First-principles data

r²SCAN gives ThCr4Al8 [I4/mmm] (remark: metallic, and in good metals electrons carry most of the heat) a Pugh ratio (K/G) of 1.16, a v_l of 6.46 km s⁻¹, a shear-wave speed c_s of 4.08 km s⁻¹, a mean sound velocity v_m of 4.49 km s⁻¹, a Debye temperature T_D of 525 K and a minimum lattice contribution to the thermal conductivity of 1.3 W/(m·K).

r²SCAN gives Li2BaSiO4 [#185] a Pugh ratio (K/G) of 1.97, a v_l of 5.83 km s⁻¹, a shear-wave speed c_s of 3.21 km s⁻¹, a mean sound velocity v_m of 3.58 km s⁻¹, a Debye temperature T_D of 458 K and a minimum lattice contribution to the thermal conductivity of 1.3 W/(m·K).